DFT results

Q: What does r2SCAN meta-GGA give for MnNi2Co (space group No. 139) (remark: doubtful: it includes the strain energy of another functional's geometry)?
A: The formation enthalpy is -0.07 eV per atom.